Within r²SCAN+rVV10, the reaction SiH2(g) + CH3* → CH2(SiH3)* (insertion in a surface bond) at a surface Si atom on 2×1-reconstructed 3C-SiC(001) surface, otherwise fully H-terminated (a neighbouring Si bears H, 1.52 nm² cell) is found to have a Si-C distance at the transition state (a bond that the reaction forms) of 2.31 Å, a Si-H distance at the transition state (a bond that the reaction forms) of 1.51 Å, a C-H distance at the transition state (a bond that the reaction breaks) of 1.54 Å and a lower bound on the transition state's imaginary frequency of 1129 cm-1.